DFT results

Mg$_2$MnAu$_8$ [C2/m] by r²SCAN => plasma energy 5.91 eV, square root of the mean-square Fermi velocity 9.22 ×10⁵ m/s, ρ$_{0λ}$ product 13.9 ×10⁻¹⁶ Ω m², plasma frequency along the direction where it is lowest 5.49 eV, largest intraband plasma frequency 6.14 eV, ρ × λ (best axis) 13.2 ×10⁻¹⁶ Ω m²
BaPd$_2$Al [P6$_3$/mmc] by r²SCAN => plasma energy 4.32 eV, square root of the mean-square Fermi velocity 6.08 ×10⁵ m/s, ρ$_{0λ}$ product 17.1 ×10⁻¹⁶ Ω m², plasma frequency along the direction where it is lowest 1.95 eV, largest intraband plasma frequency 5.11 eV, ρ × λ (best axis) 12.7 ×10⁻¹⁶ Ω m²
NaSrCd$_2$F$_8$ [Pmmm] by r²SCAN => plasma energy 0.94 eV, square root of the mean-square Fermi velocity 0.86 ×10⁵ m/s, ρ$_{0λ}$ product 57.9 ×10⁻¹⁶ Ω m², plasma frequency along the direction where it is lowest 0.45 eV, largest intraband plasma frequency 1.16 eV, ρ × λ (best axis) 41.9 ×10⁻¹⁶ Ω m²
Ti$_6$Sb$_2$P [P-62m] by r²SCAN => plasma energy 1.99 eV, square root of the mean-square Fermi velocity 1.75 ×10⁵ m/s, ρ$_{0λ}$ product 23.5 ×10⁻¹⁶ Ω m², plasma frequency along the direction where it is lowest 1.80 eV, largest intraband plasma frequency 2.33 eV, ρ × λ (best axis) 16.6 ×10⁻¹⁶ Ω m²
AuSnSb$_2$ [Cmmm] by r2SCAN+rVV10 => plasma energy 8.10 eV, square root of the mean-square Fermi velocity 12.0 ×10⁵ m/s, ρ$_{0λ}$ product 9.53 ×10⁻¹⁶ Ω m², plasma frequency along the direction where it is lowest 7.81 eV, largest intraband plasma frequency 8.56 eV, ρ × λ (best axis) 8.60 ×10⁻¹⁶ Ω m²
Ba$_6$NiAu$_2$ [Pnnm] by r²SCAN => plasma energy 1.70 eV, square root of the mean-square Fermi velocity 2.85 ×10⁵ m/s, ρ$_{0λ}$ product 52.2 ×10⁻¹⁶ Ω m², plasma frequency along the direction where it is lowest 1.59 eV, largest intraband plasma frequency 1.83 eV, ρ × λ (best axis) 46.0 ×10⁻¹⁶ Ω m²
Ba2IrNSe [P4/mmm] by r2SCAN+rVV10 => plasma energy 3.86 eV, square root of the mean-square Fermi velocity 9.66 ×10⁵ m/s, ρ$_{0λ}$ product 31.9 ×10⁻¹⁶ Ω m², plasma frequency along the direction where it is lowest 0.38 eV, largest intraband plasma frequency 6.67 eV, ρ × λ (best axis) 10.7 ×10⁻¹⁶ Ω m²
Hf$_4$Au$_2$CN [P-3m1] by r²SCAN => plasma energy 3.34 eV, square root of the mean-square Fermi velocity 3.36 ×10⁵ m/s, ρ$_{0λ}$ product 16.8 ×10⁻¹⁶ Ω m², plasma frequency along the direction where it is lowest 1.97 eV, largest intraband plasma frequency 3.85 eV, ρ × λ (best axis) 13.0 ×10⁻¹⁶ Ω m²